Formula	Space group	Method	Atomic volume [A^3/atom]
Bi2TlLi	P4/mmm, #123	r2SCAN+rVV10	27.2
Hg5As2I4	Cc, #9	r2SCAN+rVV10	34.7
LiGeBr3	R3c	r2SCAN+rVV10	27.6
IrMgLi	P63/mmc, #194	DFT-PBEsol	14.2
RbTl2I3O6	Cm, #8	DFT-r2SCAN	23.2
CaMgCd	Amm2	DFT-r2SCAN	26.1
GaIr2Li	Fm-3m, #225	DFT-r2SCAN	12.9
Tl2HgPd5Mg2	R-3m, #166	DFT-r2SCAN	17.3
Rb2NaLu3F12	P21/m	DFT-r2SCAN	17.9
MgGd3H8	Pm-3m, #221	DFT-r2SCAN	11.5
ZnYON	P3m1, #156	DFT-r2SCAN	13.4
PbAgF3	R3c, #161	DFT-r2SCAN	15.9